First-principles data

When fluorite-type platinum dialuminide(110) (16.8 Å film) is calculated with rSCAN (remark: doubtful: it includes the strain energy of another functional's geometry), the surface energy σ is 1.4 J/m^2.
We ran MACE-MPA-0+D3(BJ) (machine-learned potential) on SC16 aluminium arsenide(001) (3.5 Å film) and found that its surface energy σ is 0.7 J/m^2.
When ordered In0.5Ga0.5N(11-20) (space group #156) (5.0 Å film) is calculated with PET-OMat-S (machine-learned potential), the surface energy σ is 1.3 J/m^2.
We ran PBE+D3(BJ) on the (110) surface of CuTlSe2 (space group I-42d) (8.3 Å film) (remark: doubtful: it includes the strain energy of another functional's geometry) and found that its surface energy σ is 0.5 J/m^2.
We ran PBEsol on TiMoN2(11-20) (space group #187) (5.7 Å film) and found that its surface energy σ is 3.0 J/m^2.
We ran LDA on MnAu2Al(110) (space group #225) (4.5 Å film) (remark: doubtful: it includes the strain energy of another functional's geometry) and found that its surface energy σ is 1.6 J/m^2.
We ran PBE on PdNiGe2(010) (space group #11) (7.0 Å film) (remark: doubtful: it includes the strain energy of another functional's geometry) and found that its surface energy σ is 1.3 J/m^2.
Experimentally, Au (fcc, Fm-3m) has a mean surface energy of 1.4 J/m² (solid surface tension). We ran optB88-vdW on the (001) surface of Au (space group Fm-3m) (6.1 Å film) and found that its surface energy σ is 1.1 J/m^2.
We ran PBEsol+D3(BJ) on the (010) surface of Cd2SSe (space group Pmc21) (14.6 Å film) (remark: doubtful: it includes the strain energy of another functional's geometry) and found that its surface energy σ is 0.6 J/m^2.
Experimentally, Co (Fm-3m) has a mean surface energy of 1.95 J/m² (solid at melting point). We ran PBE on the (110) surface of Co (space group Fm-3m) (12.2 Å film) (remark: doubtful) and found that its surface energy σ is 2.9 J/m^2.
When YLuN2(110) (space group #123) (9.5 Å film) is calculated with LDA, the surface energy σ is 1.3 J/m^2.
When Si3N4 (phase not stated) is measured, the mean surface energy is 1.8 J/m² (clean powder). We ran PET-MAD-S 1.6+D3(BJ) (machine-learned potential) on beta-trisilicon tetranitride(0001) (5.9 Å film) and found that its surface energy σ is 3.1 J/m^2.